According to r2SCAN+rVV10, La2YAs2 (P4/mbm) has a product of resistivity and electron mean free path along the least favourable axis of 29.9 ×10⁻¹⁶ Ω m² and a transport spin polarisation of 12 %.
According to r²SCAN, Ca8PtZn2 (C2/m) has a product of resistivity and electron mean free path along the least favourable axis of 25.0 ×10⁻¹⁶ Ω m².